First-principles data

| Compound | Symmetry | Functional | Calculated band gap [eV] |
|---|---|---|---|
| MnPdF6 | R-3 | HSE06 | 3.0 |
| tetragonal SiS2 | I-42d | HSE06 | 4.3 |